With phonons alone in r²SCAN, at 300 K, we obtain for Sc2BiSe [P-6m2, #187] a mean free path of electrons at 300 K in r2SCAN of 6.5 nm.
Calculations on Hf2ZrGeO8 [I-42m, #121] with PBE0 (remark: without LO-TO splitting) yield a highest zone-center phonon of 780 cm⁻¹.